Computed values

C10H10Cl2CdN6O2 (P-1), +1.2% biaxial strain in the (001) plane
functional: r²SCAN+D3(BJ)
calculated band-gap energy: 2.8 eV

gamma-MoNi3, +1.2% biaxial strain in the (010) plane
functional: SOGGA11
calculated band-gap energy: 0.0 eV

orthorhombic-I zirconium oxide, -0.8% biaxial strain in the (001) plane
functional: PBEsol
calculated band-gap energy: 3.8 eV
lab value: unstrained ZrO2 (phase not stated): band gap 5.8 eV

Ca2PbCl6 (P-31m), -1.5% biaxial strain in the (0001) plane
functional: r²SCAN+D3(BJ)
calculated band-gap energy: 4.5 eV

YZn2Ga (Cmcm)
functional: LDA
calculated band-gap energy: 0.0 eV

K2Hg2STeSe (Cm)
functional: PBEsol0
calculated band-gap energy: 1.9 eV

CrCo12Sn3 (P4/mmm)
functional: PBEsol
remark: doubtful
calculated band-gap energy: 0.0 eV

MgTiO3 (magnesium metatitanate) (P4mm)
functional: r2SCAN
calculated band-gap energy: 3.4 eV
lab value: MgTiO3 (geikielite, R-3): band gap 3.7 eV

La3Pd2Ge4 (C2/m), +1% uniaxial strain along [010], other dimensions held
functional: PBEsol
calculated band-gap energy: 0.0 eV

SrNiF4 (Cmcm)
functional: PBEsol+DMFT
calculated band-gap energy: 7.0 eV

Hf5SSe9 (P3m1)
functional: HSE06+D3(BJ)
calculated band-gap energy: 1.1 eV

Mg2PbZnTe4 (Pm), +1.5% uniaxial strain along [100], other dimensions held
functional: r2SCAN
calculated band-gap energy: 1.0 eV